{"compound": "Ru", "space_group": "P63/mmc", "system": "jump of one solute Si atom into a neighboring Ru vacancy, 2.64 Å jump with fractional vector 0.33, 0.67, 0.5", "method": "RPBE + a wind-force scattering model", "remark": "the same calculation in r2SCAN missed its lab check; its sign is often wrong in transition metals", "wind effective valence times resistivity, K, with the current parallel to the atomic jump (negative sign for a wind force along the electron flow) [uOhm cm]": 95}